DFT results

Ga4AlP4As [Cm], Si substituting for Ga (site 1 of 4), 1 in 12
functional: r²SCAN
lattice constant a: 6.706 Å
lattice constant b: 3.894 Å
lattice constant c: 15.92 Å
mean distance from the doped site to its 4 nearest neighbours: 2.280 Å
change in volume per atom: -0.707 %

Ru3Ti2Al [P-3m1]
functional: PBE
remark: doubtful: it includes the strain energy of another functional's geometry
energy of mixing from RuAl and RuTi in the Pm-3m structure: -57.64 meV/atom

ScZnInO4 [R3m]
functional: PBE
remark: doubtful: it includes the strain energy of another functional's geometry
formation energy: -2.23 eV per atom

Cu3Ni [Pm-3m]
functional: revPBE
calculated band gap: 0.00 eV
experiment: Cu0.75Ni0.25 (alloy, Fm-3m): band gap 0 eV (metallic, no gap)

MoSTe [P-3m1], Br dopant on a S site, 1 in 8
functional: PBE+D3(BJ)
calculated gap between filled and empty levels: 0.000 eV

ordered Ga0.75Al0.25As(11-20) slab [R3m], 8.0 Å film
functional: LDA
remark: doubtful: it includes the strain energy of another functional's geometry
surface energy: 0.83 J/m²

TiNbAlC [P-6m2]
functional: r²SCAN
volume: 14.1 Å³ per atom

rock-salt NaCl [Fm-3m], neutral Na-site vacancy, 32-atom cell
functional: PBE
mean outward shift of the defect site's first shell of neighbours: 0.104 Å
largest shift of a host atom: 0.107 Å

PdAuSn2 [P-3m1], (10-10) surface, 7.3 Å film
functional: PBE
density of states within about 0.2 eV of the Fermi level: 0.468 states/eV per atom

YBi2SbS6 [Cm]
functional: PET-OMAD-S+D3(BJ) (machine-learned potential)
shear modulus (Hill average): 23.01 GPa
Young's modulus (Hill average): 58.64 GPa
Poisson's ratio (Hill average): 0.274

Al2CTe(11-20) slab [R3m], 9.1 Å film
functional: HSE06
ionization potential: 4.84 eV

InYAl2N4 [P3m1]
functional: r²SCAN
calculated band gap: 1.83 eV

InGaAlSb3 [Imm2]
functional: PET-MAD-S 1.6+D3(BJ) (machine-learned potential)
volume: 30.6 Å³ per atom

Tl3NbSe4 [I-43m]
functional: HSE06@PBE
calculated band gap: 2.56 eV

SnGe3 [P3m1], neutral Ge vacancy (site 2 of 9), 36-atom cell, Sn-rich
functional: LDA
remark: doubtful: it includes the strain energy of another functional's geometry
formation energy: 2.73 eV

Mo4Se4TeS3 [Cm], neutral Se-on-S antisite (site 3 of 3), 24-atom cell, from the pure elements
functional: PET-OMat-S (machine-learned potential)
remark: doubtful: it includes the strain energy of another functional's geometry
formation energy: 0.44 eV

Na7Al3O8 [P-1], neutral Na-site vacancy (site 4 of 7), 36-atom cell, from the pure elements
functional: r²SCAN
formation energy: 3.98 eV

InGa3As2Sb2 [P3m1], Al substituting for Ga (site 3 of 3), under +1.6% of biaxial strain in the (0001) plane, 1 in 12
functional: MACE-MPA-0+D3(BJ) (machine-learned potential)
substitution energy: -0.11 eV

TiWN2 [Pmm2], neutral Ti-on-W antisite, 32-atom cell
functional: r²SCAN
mean outward shift of the defect site's first shell of neighbours: 0.012 Å
largest shift of a host atom: 0.028 Å

Fe2CoPd(110) slab [P4/mmm], 7.8 Å film
functional: SevenNet-l3i5 (machine-learned potential)
surface energy: 2.52 J/m²

zinc-blende GaP(110) slab [F-43m], 7.8 Å film
functional: r²SCAN
surface energy: 0.89 J/m²
experiment: surface energy 1.9 J/m² (zinc-blende, (110) face)

InAlO3 [Cc]
functional: PBEsol
mean electron effective mass: 0.37 electron masses

Pt10HgPbSi2 [Pmmm], neutral Pb-on-Pt antisite (site 3 of 4), 28-atom cell, from the pure elements
functional: LDA
remark: doubtful: it includes the strain energy of another functional's geometry
formation energy: 0.48 eV

PdNiGeSi(001) slab [P21/m], 12.0 Å film
functional: PBEsol
mean distance to the nearest neighbour: 2.338 Å
distance between the film's outermost nuclei: 10.99 Å
shortest distance between two atoms: 2.256 Å